When a sheet of InSb3S6 (Cmc21) (2 layers) is calculated with TASK, the ionization energy is 6.10 eV. When a 2D form of rhombohedral PbAt2 (R-3m, No. 166) (2 layers) is calculated with r²SCAN+rVV10, the ionization energy is 6.00 eV. When tetragonal K2HgSnSe4(001) (I-42m, No. 121) (10.4 Å film) is calculated with DFT-PBEsol, the ionization energy is 5.28 eV. When antifluorite magnesium germanide(111) (Fm-3m, No. 225) (3.7 Å film) is calculated with PBEsol+D3(BJ), the ionization energy is 3.60 eV. When a (101) slab of tetragonal MgIn2Se4 (magnesium indium selenide) (I-42m, No. 121) (15.5 Å film) is calculated with DFT-HSE06, the ionization energy is 6.53 eV. When a (11-20)-oriented film of CuIrS2 (about 14 Å thick (on the ordered crystal's own axes), with Rh for the outermost Ir) is calculated with HSE12, the ionization energy is 6.04 eV. When a 2D form of orthorhombic VOBr2 (vanadium oxydibromide) (Immm, No. 71) (2 layers) is calculated with HSE06+D3(BJ) (remark: doubtful: this k-mesh is coarse for a metal), the ionization energy is 7.21 eV. We ran HISS on hexagonal YNbN2(11-20) (P63/mmc, No. 194) (7.9 Å film) and found that its ionization energy is 3.24 eV. When a (11-20)-oriented film of CaZrP2 (about 9 Å thick (on the ordered crystal's own axes)) is calculated with BEEF-vdW, the ionization energy is 4.17 eV. We ran DFT-PBEsol on tetragonal CaMgBi(100) (I4/mmm, No. 139) (4.5 Å film) and found that its ionization energy is 3.60 eV. When the (010) surface of AgMnO4 (P21/c) (8.3 Å film) is calculated with DFT-PBEsol, the ionization energy is 6.41 eV. When a sheet of HfZrTi2Se8 is calculated with DFT-HSE06, the ionization energy is 5.81 eV.